First-principles data

| Formula | Symmetry | Case | Functional | Remark | Electron affinity [eV] |
|---|---|---|---|---|---|
| orthorhombic ORb (100) | Immm, #71 | thickness t = 10.4 Å | WC | - | 1.0 |
| orthorhombic Ca2GeSiSr2 (100) | Pmn21, #31 | thickness t = 7.4 Å | DFT (PBE) | - | 2.0 |
| monoclinic ordered MoTe1.5S0.5 | Cm, #8 | freestanding sheet, 1-layer | rVV10 | doubtful | 4.3 |
| zinc-blende beryllium sulfide (110) | - | thickness t = 20.7 Å | DFT (PBE) | - | 3.6 |
| PbCdSe2 | Pmn21 | (100) surface, 4.0 Å film | r2SCAN meta-GGA | - | 4.0 |
| tetragonal CaO6SrTi2 (100) | I-42m, #121 | thickness t = 5.4 Å | DFT (PBEsol) | - | 2.4 |
| trigonal CdSSeZn (11-20) | P3m1, #156 | thickness t = 6.1 Å | PBE0@PBE | - | 3.2 |
| open-framework silicon (Si24) | - | (001) face, d_slab = 6.4 Å, hydrogen termination | DFT (PBE) | - | 3.8 |
| Janus SSeSn | - | freestanding sheet, 1-layer | PBE0@PBE | doubtful | 4.5 |
| orthorhombic ordered In0.6Al0.4As (100) | Imm2, #44 | thickness t = 8.4 Å | DFT-LDA | - | 4.2 |
| MgO | - | (001) film, about 8 Å thick | DFT (PBEsol) | - | 1.6 |
| InSbSe2Te | - | sheet | r2SCAN meta-GGA | doubtful | 4.7 |